r2SCAN+rVV10 run on SrHf(BO3)2 in R-3 finished: net magnetization = 0.00 μ_B/atom
r2SCAN+rVV10 run on CuRhP2O7 in P21 finished: volume = 11.5 Å^3/atom
r2SCAN run on MgIn6Ti(BO3)8 in R-3 finished: shear modulus of elasticity = 79 GPa, modulus of elasticity = 205 GPa
HSE06+D3 run on ScClF2 in P4/mmm finished: calculated bandgap = 5.89 eV
DD-r2SCANH with spin-orbit coupling run on sodium metagermanate in Cmc2_1 finished: DD-r2SCANH minimum direct gap minus fundamental gap = 0.20 eV
a learned potential, on a structure that the potential relaxed and DFT didn't run on Ca12IrPb4 in Im-3m finished: MLIP-relaxed volume (no DFT relaxation) = 31.81 Å^3/atom, E_f (MLIP energy and geometry, not DFT-relaxed) = -0.337 eV atom⁻¹, MLIP energy above competing phases (MLIP-relaxed structure, no DFT relaxation) = 169 meV per atom
HSE06 run on Ba3Y2F12 in P4/mbm finished: calculated lowest direct bandgap = 9.40 eV, calculated Eg (with SOC) = 9.39 eV
r2SCAN+rVV10 run on ordered Sc0.5Al0.5N in Pna2_1 finished: net magnetization = 0.00 μ_B/atom
NEVPT2 run on Zn10Ti19O48 in C2 finished: position of the ³T_2(³F) band of Ni²⁺ = 0.76 eV, d–d excitation energy to the ³T_1(F) state of nickel(II) = 1.30 eV, Ni(II) ³T1(P) d–d band energy = 3.00 eV
r2SCAN run on Bi12HfO20 in P1 finished: shear modulus of elasticity = 27 GPa, modulus of elasticity = 66 GPa
r2SCAN run on PtAl3 in Pnma finished: volume = 16.2 Å^3/atom
r2SCAN+rVV10 run on Cs6Pb5InBr18 in P-1, (10-2) surface plane finished: specific surface energy = 0.27 J m⁻²
r2SCAN run on YReB4 in Pbam finished: ρ = 8.51 g/cc, energy relative to competing phases = -17 meV per atom, cohesive energy = 6.71 eV atom⁻¹, electronic DOS g(EF) = 0.26 per eV per atom
r2SCAN run on ilmenite-type NiMnO3, (0001) surface plane finished: ionisation energy = 5.39 eV
r2SCAN run on half-Heusler MgPtSb in F-43m, (111) surface plane (remark: on the Mg side of (111), nearest to Pt) finished: Ea(H2(g) dissociative adsorption, r2SCAN) = 0.42 eV, H2 dissociation TS energy (r2SCAN) = 0.42 eV, energy of dissociatively adsorbed H2 with adjacent fragments, using the r²SCAN functional = -0.61 eV
r2SCAN+rVV10 run on Cs2S in R-3m finished: ρ = 2.93 g/cc, energy relative to competing phases = 180 meV per atom, cohesive energy = 2.64 eV atom⁻¹ [experiment: Cs2S (Pnma): density 4.15 g/cm³ (pycnometric), cohesive energy 2.74 eV per atom (heats of formation)]
r2SCAN run on Re3B4 in P6_3/mmc, (0001) surface plane finished: specific surface energy = 3.42 J m⁻²
r2SCAN run on Sc3BiAs in P4/nmm finished: ρ = 6.04 g/cc, energy relative to competing phases = 53 meV per atom, cohesive energy = 4.44 eV atom⁻¹, electronic DOS g(EF) = 0.38 per eV per atom
r2SCAN run on La2MgSi2 in Immm finished: largest atomic magnetic moment = 0.21 μ_B, μ_0M_s = 0.13 T, absolute spin polarisation at the Fermi level = 32 %
r2SCAN run on GdBiV5O14(PO4) in P1 (remark: the magnetic order is undecided) finished: largest atomic magnetic moment = 6.89 μ_B, μ_0M_s = 0.22 T, lowest energy among non-FM spin configurations, referenced to FM = 0.0 meV per magnetic atom
r2SCAN run on CaCdO2 in I4_1/amd, (001) surface plane finished: specific surface energy = 0.79 J m⁻²
r2SCAN run on CuPN2 in I-42d finished: ρ = 5.33 g/cc, energy relative to competing phases = 11 meV per atom, cohesive energy = 4.48 eV atom⁻¹
r2SCAN+rVV10 run on La4Ga2AsN5 in C2/c finished: ρ = 6.49 g/cc, energy relative to competing phases = 156 meV per atom, cohesive energy = 5.38 eV atom⁻¹
B3LYP run on Sn12Ge12O47S in Amm2 finished: net magnetization = 0.00 μ_B/atom